Computed values

According to LDA on r2SCAN+rVV10 geometries, a shorted capacitor of polar (Pca21) Hf0.5Zr0.5O2 (001) between O-ended IrO2(100) electrodes (8 cation planes thick, ordered alloy, rutile IrO2 strained to fit the film, abrupt single-domain model, polarization counted from cubic fluorite, with 1/2 O removed for each outermost cation at its top interface, polarized toward the top interface) (remark: not checked against measurements; an electrode reconstructed; the film became distorted at an interface) has an E_⊥ in the film (normal to the film plane, negative if opposing P) of -9.7 MV/cm.

At the hybrid DFT (HSE06) level, interstitial K in luzonite Ga3AlAs4 (space group P-43m) (an ordered alloy) shows a shortest K–Ga bond length, q = +1 of 2.73 angstrom.

At the binary-encounter-Bethe (BEB) theory on G0W0 levels//ωB97X-D3(BJ) level, gaseous VH(OEt)3 (name: triethoxohydridovanadium) (remark: not checked against measurements) shows a maximum of the total ionization cross section σ_ion(E) for electron collisions of 27.4 Å² and an E(σ_max) for electron-impact ionization of 80 eV.

At the PBEsol on r2SCAN geometries level, the point defect Cd_Au in Al₂Au (space group Fm-3m, cubic) (remark: not checked against measurements) shows a Cd impurity formation energy, referenced to bulk Cd and bulk Au of 2.12 eV.

According to r2SCAN+rVV10//rev-vdW-DF2, SiH2CH3 adsorbed on Si-terminated PtSi(011) (axes b < a < c) precovered with 7.6 F per nm² (1.58 nm² cell) (remark: the same calculation in rev-vdW-DF2 missed its lab check on clean surfaces; the surface itself rearranges; the layer rearranges into a lower form than its reference; may include a further rebuilding of the surface) has a ΔE_form with CH₄, SiH₄ and H₂ gases as the energy reference of -0.37 eV and a ΔE_ads relative to the clean surface (positive = weaker adsorption) of 0.55 eV.

At the TASK level, a Ga vacancy near the interface of pseudomorphic Al0.25Ga0.75N on GaN(0001) (3.5 Å into the Al0.25Ga0.75N from interface 2, the N face, (000-1), of GaN against Al0.25Ga0.75N, at a site bonded to 4 N) (remark: one site in one model; one charge is only metastable; the defect moves or rebonds away from this site; includes a wider rearrangement of the stack; the same calculation in HSE06 missed its lab check) shows a trap energy E_T − E_V for the +4/+3 transition, with respect to the GaN valence band of -0.55 eV and a trap energy E_T − E_V for the +3/0 transition, with respect to the GaN valence band of -0.03 eV.

At the ωB97X-D3(BJ) level, the transition state of the gas-phase reaction HfCp2Cl2 + cyclo[CH2SiH2CH2SiH2] → Hf(CH2SiH2CH2SiH2Cl)Cp2Cl (singlet path; second reactant: a molecular model of a carbosilane ring of two Si; surface modeled: a low-k organosilicate) (remark: another of the model's groups binds in the highest saddle, which may lie too low) shows a length of the Hf-Cl bond being cleaved of 4.09 angstrom, a Hf–Cl Mayer BO (bond being broken) of 0.09, a length of the Si-C bond being cleaved of 1.99 angstrom, a Si–C Mayer BO (bond being broken) of 0.84, an incipient Hf–C bond distance of 3.26 angstrom and a Mayer bond order of the incipient Hf···C bond of 0.15.

At the DFT (r2SCAN) level, an O atom (bonded to 1 In, 2 Ga and 1 Zn; 3.74 Å from the defect) at an O vacancy (charge +2; the missing O was bonded to 3 Ga; nearest metals Ga at 1.6 Å, Ga at 2.1 Å, Ga at 2.7 Å, Ga at 2.7 Å and In at 3.2 Å) in amorphous InGaZnO4 (cooled at 3 K/ps) (remark: such values missed their lab check; a learned potential made the glass; includes a lasting rearrangement of the glass) shows a C_Q (e²qQ/h) of ¹⁷O of -2.98 MHz and an electric field gradient asymmetry parameter of 0.57.